DFT results

## EuFe₄Al₈ [I4/mmm, tetragonal]
r2SCAN+U results
asymptotic Curie temperature: 163 K
magnon band width: 461 meV
measured: Curie-Weiss temperature -148 K (ThMn12 type)

## Li₂SrCoO₄ [I4̄2m, tetragonal]
r2SCAN+SOC results
orbital moment μ_L of Co for spins parallel to the c axis: 0.038 μ_B
orbital magnetic moment of cobalt with spins along the a axis: 0.038 μ_B

## Ni₅Pt₂GaSi₂ [P4/mbm, tetragonal]
r²SCAN results
EFG V_zz (Pt): -7.35 ×10²¹ V/m²
platinum electric field gradient (EFG) asymmetry parameter: 0.74

## NiPt₄Zn₃ [I4/mmm, tetragonal]
r²SCAN results
EFG V_zz (Pt): 15.9 ×10²¹ V/m²
platinum electric field gradient (EFG) asymmetry parameter: 0.28

## Ti₃O₃N₂ [Cmcm, orthorhombic], mobile holes (h⁺)
HSE06+SOC results
maximum S²σ/τ at 600 K for abs(S) ≥ 100 μV/K: 9.8 ×10¹⁰ W/(m K² s)

## CsFeMo₂O₈ [P3̄, trigonal], at 300 K
r2SCAN+U results
a-axis lattice thermal conductivity: 1.8 W m⁻¹ K⁻¹
b-direction phonon thermal conductivity k_ph: 1.8 W m⁻¹ K⁻¹
lattice thermal conductivity κ_l in the c direction: 0.54 W m⁻¹ K⁻¹

## amorphous TiO2, Ni on Ti's site, mean over sites
HSE06 results
remark: this method failed its lab check; a learned potential made the glass; the carrier often lies away from the defect
(3-/2-) triple acceptor level above the valence band: 3.63 eV
(3-/2-) triple acceptor level below the conduction band: 0.61 eV

## La₃AuSnS₇ [P6₃, hexagonal]
r²SCAN results
EFG V_zz (Au): 38.7 ×10²¹ V/m²
gold electric field gradient (EFG) asymmetry parameter: 0.00

## barium copper sulfur fluoride [P4/nmm, tetragonal], F self-interstitial, in the growth that favours it most
r2SCAN with HSE06 band edges results
remark: further charges may be stable
ΔH_f (E_F = E_VBM + E_g/2): 0.70 eV

## strontium zirconium selenide [Pnma, orthorhombic]
HSE06+SOC results
conductivity-to-relaxation-time ratio (undoped, c direction, 300 K): 6.5e-07 ×10¹⁸ per Ω m s

## YNiSb [F4̄3m, cubic], H interstitial
HSE06 results
(-/+) transition level above the valence band: 0.24 eV
(-/+) transition level below the conduction band: 0.21 eV

## La₂CuGaSe₅ [Cmc2₁, orthorhombic], La-site Gd, site 4a at 0 0.12 0, in the growth that favours it most
r2SCAN+rVV10 with HSE06 band edges results
E_f(q = 0, E_F = E_VBM): 0.25 eV